First-principles data

crystal, space group, case, theory, remark, result
KLiO, No. 194, -, HSE06@PBE, -, computed minimum vertical band gap 4.132 eV
Cs2Cd3As2Se, P6/mmm, -, PBE, doubtful: the cell is unstable against strain in DFT, elastic constant C11 7.89 GPa; elastic constant C12 29.46 GPa; elastic constant C13 1.38 GPa; elastic constant C33 14.11 GPa; elastic constant C44 0.68 GPa
MoSi6Ta2, No. 71, -, PBEsol, doubtful: it includes the strain energy of another functional's geometry, formation enthalpy -0.53 eV per atom
O5TaV, No. 65, -, PBE, -, formation enthalpy -2.39 eV per atom
GeTe3W, -, two-dimensional crystal, PBEsol, -, conduction band minimum below the vacuum level 4.27 eV
MnNiS2, No. 74, -, MACE-MPA-0 (machine-learned potential), -, formation enthalpy -0.36 eV per atom
GaB6P7, R3m, -, PBE, doubtful: it includes the strain energy of another functional's geometry, formation enthalpy -0.31 eV per atom
AsBPSb, No. 160, -, PET-MAD-S 1.6 (machine-learned potential), -, bulk modulus B 60 GPa